Computed values

compound & symmetry & theory & formation energy [eV atom⁻¹] \\
\hline
BaNiGe & No. 64 & MACE-MPA-0 (machine-learned potential) & -0.5 \\
Cs$_{2}$Li$_{2}$CdHgSe$_{4}$ & No. 21 & HSE06 & -1.1 \\